Calculated properties

GaN (P63mc), interstitial Na at the threading edge (a-type) dislocation, Burgers vector 1/3⟨11-20⟩, line along [0001], glide plane (1-100), core structure: 8 ring, one defect per 10.4 Å of line; HSE06 on r²SCAN geometries (remark: not checked against measurements); stable q (core site, EF − EV = Eg/2) 1 e; equilibrium charge state q in the bulk for EF = E_VBM + Eg/2 1 e; ε(+1/-1) − E_VBM,bulk at the core 2.20 eV
fluorinated bixbyite Y2O3(111), F areal density 3.1 × 10¹⁴ cm⁻², ligand transfer F* + Si(CH3)4 → CH3* + SiF(CH3)3, which hands CH3 to a top Y atom (originally bonded to 3 O and 3 F), cell area 1.94 nm²; ωB97M-V//r²SCAN+rVV10 (remark: r2SCAN+rVV10 missed its lab check on barriers; the reagent may bind far more strongly at the surface's O); activation barrier relative to the adsorbed state 2.92 eV; max_(i<j) (Ej − Ei) along the reaction path, including desorption 2.92 eV
single Pb atom adsorbed on Os(0001); GGA-PBEsol (remark: the same calculation in r2SCAN+rVV10 missed its lab check on barriers); activation energy for adatom hopping along the easiest direction 0.065 eV
the reaction CH3CH(CH3)OH* → CH3C(CH3)OH* + H* on Ru(0001) precovered with 9.8 CO per nm², 1.02 nm² cell; RPBE//rev-vdW-DF2 (remark: the barrier may be too high, as the path starts above the reactants' lowest state; the barrier may be too low, as DFT didn't follow the whole path; any barrier to entering the layer is left out); transition-state level on the energy profile, with the gas-phase reactant as zero 1.85 eV